DFT results

1. Co (cobalt metal) (P6$_{3}$/mmc, no. 194), randomly distributed N interstitials, 6.2 per 100 lattice sites, begun with parallel moments: LDA on PBEsol geometries mean size of an atom's magnetic moment 1.30 μB, largest size of an atom's magnetic moment 1.66 μB